Calculated properties

When InCl₂I + HI → InClI₂ + HCl (gas-phase protonolysis) is calculated with PBE0-D3(BJ)//ωB97X-D3(BJ) (remark: the same calculation in ωB97M-V missed its lab check on activation energies), the activation enthalpy at 298 K relative to the separated reactants on the singlet surface is -28.5 kJ/mol.
We ran PW6B95-D3(BJ)//ωB97X-D3(BJ) on the gas-phase oxidative addition Ir(hfac)(CO)2 + H2O → IrH(hfac)(OH)(CO)2 (hfac: hexafluoroacetylacetonate) (remark: the same calculation in ωB97M-V missed its lab check on activation energies) and found that its activation enthalpy at 298 K relative to the separated reactants on the singlet surface is 163.0 kJ/mol.
When the gas-phase oxidative addition of HF to Ru(CO)₃ to form RuHF(CO)₃ is calculated with r2SCAN-D4//ωB97X-D3(BJ) (remark: the same calculation in ωB97M-V missed its lab check on activation energies), the activation enthalpy at 298 K relative to the separated reactants on the singlet surface is -32.7 kJ/mol.
We ran PW6B95-D3(BJ)//ωB97X-D3(BJ) on the gas-phase protolysis BH2CH3 + H2 → BH3 + CH4 (remark: the same calculation in ωB97M-V missed its lab check on activation energies) and found that its activation enthalpy at 298 K relative to the separated reactants on the singlet surface is 66.0 kJ/mol.
We ran r2SCAN-D4//ωB97X-D3(BJ) on the gas-phase protolysis ZrF4 + HBr → ZrBrF3 + HF (remark: the same calculation in ωB97M-V missed its lab check on activation energies; the saddle lies below the separated products) and found that its activation enthalpy at 298 K relative to the separated reactants on the singlet surface is 2.7 kJ/mol.
When the gas-phase protolysis of SiI₂(CH₃)(N(CH₃)₂) by HI to SiI₃N(CH₃)₂ + CH₄ is calculated with PBE0-D3(BJ)//ωB97X-D3(BJ) (remark: the same calculation in ωB97M-V missed its lab check on activation energies), the activation enthalpy at 298 K relative to the separated reactants on the singlet surface is 170.3 kJ/mol.
When the gas-phase protolysis SiF(OCH3)3 + CH3OH → Si(OCH3)4 + HF is calculated with ωB97M-V//ωB97X-D3(BJ) (remark: this method missed its lab check on activation energies), the activation enthalpy at 298 K relative to the separated reactants on the singlet surface is 85.5 kJ/mol.
We ran CCSD(T)//ωB97X-D3(BJ) on RuCl₂(CO)₃ + HI → RuClI(CO)₃ + HCl (gas-phase protonolysis) (remark: the same calculation in ωB97M-V missed its lab check on activation energies; the saddle lies below the separated products; its basis overbinds saddles with such heavy atoms, so the barrier is probably too low) and found that its activation enthalpy at 298 K relative to the separated reactants on the singlet surface is -79.1 kJ/mol.
When the gas-phase ligand exchange Co(CH2CHCH2)(CO)3 + SiH2I2 → CoI(CO)3 + SiH2ICH2CHCH2 is calculated with ωB97M-V//ωB97X-D3(BJ) (remark: not checked against measurements), the enthalpy barrier at 298 K with respect to the free reactants on the triplet potential energy surface is 102.5 kJ/mol.
We ran CCSD(T)//ωB97X-D3(BJ) on the insertion reaction SiCl(CH₃)₃ + GeH₂ → CH₃GeH₂SiCl(CH₃)CH₃ in the gas phase (remark: the same calculation in ωB97M-V missed its lab check on activation energies; its basis overbinds saddles with such heavy atoms, so the barrier is probably too low) and found that its activation enthalpy at 298 K relative to the separated reactants on the singlet surface is 71.7 kJ/mol.
We ran r2SCAN-D4//ωB97X-D3(BJ) on the gas-phase oxygen transfer NbHCp2 + N2O → NbH(O)Cp2 + N2 (remark: the same calculation in ωB97M-V missed its lab check on activation energies; a far lower saddle may exist) and found that its activation enthalpy at 298 K relative to the separated reactants on the singlet surface is -75.5 kJ/mol.
We ran r2SCAN-D4//ωB97X-D3(BJ) on the exchange reaction InCl₃(g) + SiH₂I₂(g) → InCl₂I(g) + SiH₂ClI(g) (remark: not checked against measurements) and found that its activation enthalpy at 298 K relative to the separated reactants on the singlet surface is 16.9 kJ/mol.
When the exchange reaction MoI₄(g) + Zn(C₂H₅)₂(g) → Mo(C₂H₅)I₃(g) + Zn(C₂H₅)I(g) is calculated with ωB97M-V//ωB97X-D3(BJ) (remark: not checked against measurements), the enthalpy barrier at 298 K with respect to the free reactants on the triplet potential energy surface is -15.5 kJ/mol.
We ran PW6B95-D3(BJ)//ωB97X-D3(BJ) on the gas-phase ligand-exchange reaction Mo(N(CH₃)₂)4 + Al(CH₃)₃ → Mo(N(CH₃)₂)3(CH₃) + Al(N(CH₃)₂)(CH₃)₂ (remark: not checked against measurements; the saddle lies below the separated products) and found that its activation enthalpy at 298 K relative to the separated reactants on the singlet surface is -8.6 kJ/mol.
We ran PW6B95-D3(BJ)//ωB97X-D3(BJ) on the gas-phase protolysis TaHCp2Cl2 + HCl → TaCp2Cl3 + H2 (remark: the same calculation in ωB97M-V missed its lab check on activation energies) and found that its activation enthalpy at 298 K relative to the separated reactants on the singlet surface is 73.7 kJ/mol.
When the gas-phase abstraction Ru(acac)3 + H → Ru(CH3C(O)CHC(CH2)O)(acac)2 + H2 (acac: acetylacetonate) is calculated with PW6B95-D3(BJ)//ωB97X-D3(BJ) (remark: the same calculation in ωB97M-V missed its lab check on activation energies), the enthalpy barrier at 298 K with respect to the free reactants on the triplet potential energy surface is 17.1 kJ/mol.